Computed values

When monoclinic potassium nitrite in Cm is calculated with r2SCAN, the energy above the hull (EAH) is 16 meV/atom, the cohesive energy (E_coh) is 3.81 eV/atom and the ρ is 1.95 g/cm3. In the lab, it shows a density of 1.915 g/cm³ (monoclinic).

When cubic Cu3S4Ti in P-43m is calculated with r2SCAN, the unscreened Drude plasma frequency ħω_p is 1.49 eV, the lowest plasmon energy ħω_pl is 19.09 eV, the solar energy absorption of an opaque layer is 65 %, the light transmittance τv of a 10 nm layer is 42 % and the average interband ε₂ between 800 and 2500 nm is 8.0.

We ran r2SCAN on monoclinic InIr2O6 in P21/m and found that its O 2p PDOS per atom integrated over occupied states is 4.8 and its band center ε_2p − E_VBM of occupied O states is -4.40 eV.

We ran r2SCAN on rhombohedral Al3F12KRb2 in R-3m and found that its ab-plane effective electron mass is 0.53 m0 and its electron effective mass along [001] is 0.57 m0.